Simulation summary

r²SCAN+rVV10 predicts that P-3m1 Ta2C(10-10) on Fm-3m Cu(111), fit 4 has a work of separation per unit area of 4.10 J/m², a shortest nearest-neighbor distance across the interface of 2.43 Å and a work function difference (Ta2C minus Cu) of -0.653 eV.

r²SCAN+rVV10 predicts that Im-3m Mo(110)/P-3m1 CaMg2Sb2(0001), fit 2 (remark: this method failed a lab check: work of separation) has a work of separation per unit area of 1.84 J/m².

r²SCAN+rVV10 gives P63/mmc VP(10-10)/P-4m2 AlGaAs2(100) [zincblende (110)] (remark: this method failed a lab check: work of separation) a work of separation per unit area of 1.14 J/m².

r²SCAN+rVV10 gives Pm-3n Nb3Pt(110)/I41/amd TiO2(101) (remark: this method failed a lab check: work of separation) a work of separation per unit area of 2.32 J/m².

r²SCAN+rVV10 predicts that Fm-3m Pt(100)/Amm2 BaTiO3(100) (remark: this method failed a lab check: work of separation) has a work of separation per unit area of 2.09 J/m².

r²SCAN+rVV10 predicts that Pnnm NiSb2(101) on Pm-3m HfRu(100) has a work of separation per unit area of 3.09 J/m², a shortest nearest-neighbor distance across the interface of 2.58 Å and a work function difference (NiSb2 minus HfRu) of 0.647 eV.

r²SCAN+rVV10 predicts that Au(111) on top of Li2CO3(001) (zabuyelite type) (remark: this method failed a lab check: a work of adhesion's change between two substrates) has an interface separation energy of 0.450 J/m², a metal–substrate work of adhesion W_a (not exceeding 2σ_metal) of 0.445 J/m² and a θ_c of 130 deg.

r²SCAN+rVV10 gives Fm-3m Pt(100)/P63/mmc Tc(10-10), fit 4 a work of separation per unit area of 5.71 J/m², a shortest nearest-neighbor distance across the interface of 2.59 Å and a work function difference (Pt minus Tc) of 1.09 eV.